FeRuZrGe in #216; r2SCAN; lowest optical phonon at the zone centre (negative if imaginary) 186.6 cm⁻¹